Simulation summary

Calculations on vacancy-assisted Li migration in Ni2Al3 in P-3m1 (Al-substitutional, in a pair with V_Al, rich limits at Δμi = 0 or zero vacancy formation energy, whichever is reached first, without other compounds) with optB86b-vdW on r²SCAN geometries (remark: the same calculation in r2SCAN missed its lab check; an upper bound; diffusion in real samples may be far faster) yield an activation energy of diffusion with equilibrium vacancies (Ni-rich) of 2.57 eV and an activation energy of diffusion with equilibrium vacancies (Al-rich) of 3.60 eV.